* Al₂InP₂As(0 1 0) slab [Cm, #8], film 8.0 angstroms in thickness: HSE06 ionization energy 5.99 eV
* Rh3Pt5 [I4/mmm], neutral Pt vacancy (next to 6 Pt and 6 Rh), 32-atom cell, Rh-rich: PET-OMAD-S (machine-learned potential) defect formation energy 1.49 eV
* InTi₂S [R3m, #160]: HSEsol density of states within about 0.4 eV of the Fermi level 0.511 states/eV per atom
* RuTa₅(1 1 0) slab [C2/m, #12], film 9.2 angstroms in thickness: SCAN+rVV10 (remark: doubtful: it includes the strain energy of another functional's geometry) surface energy 3.23 J/m2
* cubic perovskite MoBaO₃: HSEsol density of states within about 0.4 eV of the Fermi level 0.303 states/eV per atom
* Ge₅Si₂C [Pm, #6], As at the Ge position (site 3 of 5), 1/20 substitution: PBEsol (remark: doubtful: a missing or small moment may come from starting with too little spin, or none) substitution energy 0.44 eV
* Ta3Cr8Ga [P3m1]: WC density of states within about 0.4 eV of the Fermi level 0.815 states/eV per atom
* Sn₃Pd₂RhY₃ [P6̄2m, #189]: r2SCAN lattice constant a 7.567 Å, lattice constant c 3.891 Å, density 8.078 g/cm³, mean distance to the nearest neighbour 2.863 Å, shortest distance between two atoms 2.752 Å